Calculated properties

Compound, Space group, Case, Theory, Harmonic mean of the directional hole effective masses [m₀]
Ti2HfPb3O9, Cmmm, under 4 GPa pressure, BLYP, 0.511
GeSiC2, P-6m2, +0.5% [0001] uniaxial strain, vdW-DF-cx, 0.468